Within optB88-vdW//rev-vdW-DF2, Rh(CH2CHCHCH) adsorbed on Rh(111) (remark: the same calculation in rev-vdW-DF2 missed its lab check) is found to have a formation energy with Rh(s), CH4(g) and H2(g) as reference states of 4.16 eV.